Calculated properties

1. AB-type thermal ALD of MoSi2 on silicon-terminated hexagonal MoSi2(10-11) (A = MoO2Br2, B = SiH3Cl), doses: 10 Pa for 2 s then 100 Pa for 10 s, with 5 s purges: a mean-field microkinetic model on r²SCAN+rVV10//rev-vdW-DF2 (worse than guessing on published processes) (remark: this model missed its lab check; some by-products' volatility is assumed; saturation is unsure, as dense layers rebuild the surface; no growth of MoSi2, with solid SiO2 favoured; that may be false, as this functional puts deposition too far uphill) net GPC (Mo, 400 °C) 0.00 atoms/nm², net GPC (Si, 400 °C) 0.00 atoms/nm²
2. Mo-on-Mo(111) thermal ALD with a Mo(EtPh)2 dose ahead of each N2H4 dose, doses: 10 Pa for 2 s then 100 Pa for 10 s, with 5 s purges, PhEt: ethylbenzene: a mean-field microkinetic model on optB88-vdW//rev-vdW-DF2 (worse than guessing on published processes) (remark: this model missed its lab check; the precursor already loosens a ligand as it lands; the model has no sink for the precursor's carbon, so any that stays limits growth; saturation is unsure, as dense layers rebuild the surface; self-limited growth, with solid MoC favoured) net GPC (Mo, 400 °C) 20 atoms/nm²